First-principles data

As2O7Si2 in P321, trigonal; r2SCAN+rVV10; formation energy -2.18 eV/atom
CsKCl2F2 in I4mm; r2SCAN; static k value 6.9
BaO8Re2 in P-3m1, trigonal; HSE06; computed min. direct gap 5.57 eV
BaCu2Pt2 in I4/mmm, tetragonal; r2SCAN; mean atomic volume 19.8 Å3/atom
Lu2TeO6 in P42/mnm; HSE06; static k value 12.4
Be2H8MgSr in P-3, trigonal; r2SCAN+rVV10; mean atomic volume 9.9 Å3/atom
Ir3Mg2Si in Cmcm, orthorhombic, treated as non-magnetic; r2SCAN; formation energy -0.59 eV/atom
Cl2LiO2Os in I-4m2, tetragonal; r2SCAN (remark: the magnetic order is undecided); total magnetic moment per atom 0.02 μB/atom
(010)-oriented NaPd3Si2 surface in Imma, orthorhombic; PBEsol; surface energy 1.22 J m⁻²
Ge2Te5Zn3 in P3m1, trigonal; r2SCAN+rVV10; mean atomic volume 27.8 Å3/atom
BaN2SrZn in P4/mmm, tetragonal; r2SCAN+rVV10; mean atomic volume 20.6 Å3/atom
InMgPd in Pnma, orthorhombic; r2SCAN; solar absorptance of a flat surface 31 %; −Re(ε)/Im(ε) at a wavelength of 633 nm 0.61; R(633 nm) 62 %; visible light transmittance of a film 10 nm thick 27 %
Cu3Ga3S2Se4 in C2, monoclinic; HSE06; mean atomic volume 21.0 Å3/atom
MgSbSe2I in C2/m; HSE06; computed electronic band gap 1.97 eV
C2O2Pt3 in P-31m, trigonal; r2SCAN+rVV10, from the optical spectrum; ħω_p (Drude) 5.01 eV
Cl4Cs2Ge in Pnma, orthorhombic; HSE06; computed electronic band gap 4.30 eV